Computed values

Crystal, Space group, System, Functional, Result
IrCu, C2/m, -, PBEsol, density of electronic states g(E) within roughly 0.2 eV on either side of the Fermi level 1.276 states/eV per atom
Cu2ScN2I, I-4m2, -, PBEsol, density of electronic states g(E) within roughly 0.2 eV on either side of the Fermi level 0.323 states/eV per atom
Ta2AsP, Imm2, -0.5% uniaxial strain along [010], r2SCAN+rVV10, density of electronic states g(E) within roughly 0.2 eV on either side of the Fermi level 0.125 states/eV per atom
FeRhNi2, Pmm2, -, PBE, density of electronic states g(E) within roughly 0.2 eV on either side of the Fermi level 0.869 states/eV per atom; spin polarization near the Fermi level -12.00 %; largest atomic spin magnetic moment 3.022 μB